Calculated properties

When AsS2 (C2/m) is calculated with r2SCAN+D3(BJ), the lowest zone-center optical phonon frequency (negative if imaginary) is -107.9 cm^-1.
We ran CHGNet 0.3.0 (machine-learned potential) on trigonal NiCuSb2 (P-3m1, no. 164) (biaxially strained by +2% in the (11-20) plane) and found that its lowest zone-center optical phonon frequency (negative if imaginary) is 56.75 cm^-1.
When Y3SbTe2 (Immm) is calculated with r2SCAN, the lowest zone-center optical phonon frequency (negative if imaginary) is 54.01 cm^-1.
We ran r2SCAN on rhombohedral MgPb3SnS5 (R3m, no. 160) (uniaxial ε_[0001] = -3.6%, ε⊥ = 0) and found that its lowest zone-center optical phonon frequency (negative if imaginary) is 36.52 cm^-1.
We ran PET-OMAD-S (machine-learned potential) on ScTaO4 (I-4m2) (-2.25% uniaxial strain along [001], other dimensions held) and found that its lowest zone-center optical phonon frequency (negative if imaginary) is 111.5 cm^-1.
When Cd2Si (Fm-3m) is calculated with HISS, the lowest zone-center optical phonon frequency (negative if imaginary) is 108.0 cm^-1.
When C2HgN2S2 (C2/m) (at 1 GPa) is calculated with r2SCAN+D3(BJ), the lowest zone-center optical phonon frequency (negative if imaginary) is 29.93 cm^-1.
When NbMoCN (R3m) is calculated with PBEsol, the lowest zone-center optical phonon frequency (negative if imaginary) is 161.6 cm^-1.
We ran HSE06 on epsilon-Ag3Sn (Pmmn, no. 59) (+0.75% uniaxial strain parallel to [010]) and found that its lowest zone-center optical phonon frequency (negative if imaginary) is 62.67 cm^-1.
We ran PBEsol on Cs3KSe2 (P-4m2) and found that its lowest zone-center optical phonon frequency (negative if imaginary) is 41.10 cm^-1, its ε∞ (isotropic average) is 3.621, its mean phonon thermal conductivity κph at a temperature of 300 K is 0.572 W m-1 K-1, its lattice thermal conductivity perpendicular to the c axis at 300 K is 0.589 W m-1 K-1, its lattice thermal conductivity κL along c at 300 K is 0.537 W m-1 K-1 and its lattice thermal conductivity (κxx + κyy + κzz)/3 at 300 K with one isotope per element is 0.572 W m-1 K-1.
We ran r2SCAN on Zr6WPt (I4/mmm) (-0.8% uniaxial strain along [110]) and found that its lowest zone-center optical phonon frequency (negative if imaginary) is 98.72 cm^-1.
When Co2HfGe2 (I4/mmm) is calculated with PET-OMat-S (machine-learned potential), the lowest zone-center optical phonon frequency (negative if imaginary) is 97.46 cm^-1.
We ran r2SCAN on tetragonal Sr2Mg2SiGe (P4mm, no. 99) (-2.25% uniaxial strain parallel to [110]) and found that its lowest zone-center optical phonon frequency (negative if imaginary) is 94.83 cm^-1.
We ran PET-OMat-S (machine-learned potential) on monoclinic CoPt3 (C2/m, no. 12) (biaxially strained by +3.6% in the (001) plane) and found that its lowest zone-center optical phonon frequency (negative if imaginary) is 70.30 cm^-1.
When tetragonal In3BSb4 (I-42m, no. 121) is calculated with MACE-MPA-0 (machine-learned potential), the lowest zone-center optical phonon frequency (negative if imaginary) is 51.38 cm^-1.
When CaMg2P2 (P-3m1) (-2.4% uniaxial strain along [0001]) is calculated with PBEsol, the lowest zone-center optical phonon frequency (negative if imaginary) is 167.9 cm^-1, the mean phonon thermal conductivity κph at a temperature of 300 K is 8.582 W m-1 K-1, the lattice thermal conductivity perpendicular to the c axis at 300 K is 8.549 W m-1 K-1, the lattice thermal conductivity κL along c at 300 K is 8.647 W m-1 K-1 and the lattice thermal conductivity (κxx + κyy + κzz)/3 at 300 K with one isotope per element is 8.800 W m-1 K-1.